Computed values

crystal & symmetry & theory & result \\
\hline
Fe2O(SO4)2·7H2O & P-1 & r²SCAN+U+rVV10 & mean Bader basin volume (Fe) 7.6 Å³; mean Bader basin volume (H) 1.7 Å³; mean Bader basin volume (S) 3.5 Å³; mean Bader basin volume (O) 16.2 Å³ \\
titanium iodate & P-1 & r2SCAN & mean Bader basin volume (Ti) 6.9 Å³; mean Bader basin volume (I) 16.6 Å³; mean Bader basin volume (O) 15.6 Å³ \\
bismuth manganese trioxide & Cc & r²SCAN+U & mean Bader basin volume (Bi) 17.7 Å³; mean Bader basin volume (Mn) 7.8 Å³; mean Bader basin volume (O) 12.2 Å³ \\
As2 Sb1 Y1 & Pm & r²SCAN+rVV10 & mean Bader basin volume (Y) 16.0 Å³; mean Bader basin volume (Sb) 25.5 Å³; mean Bader basin volume (As) 30.0 Å³ \\
Ti4PdIn5 & P4/mmm & r2SCAN & mean Bader basin volume (Ti) 14.1 Å³; mean Bader basin volume (Pd) 18.0 Å³; mean Bader basin volume (In) 22.8 Å³ \\
Tl3Sc(AsO4)2 & P-3m1 & r2SCAN & mean Bader basin volume (Tl) 27.3 Å³; mean Bader basin volume (Sc) 8.4 Å³; mean Bader basin volume (As) 7.3 Å³; mean Bader basin volume (O) 15.3 Å³ \\
Ag1 Ba3 O9 Ru2 & P-3m1 & r2SCAN & mean Bader basin volume (Ag) 14.3 Å³; mean Bader basin volume (Ba) 22.0 Å³; mean Bader basin volume (Ru) 9.7 Å³; mean Bader basin volume (O) 12.3 Å³ \\
Am8 O8 Sb3 & C2/m & r2SCAN & mean Bader basin volume (Am) 20.2 Å³; mean Bader basin volume (Sb) 38.1 Å³; mean Bader basin volume (O) 13.6 Å³ \\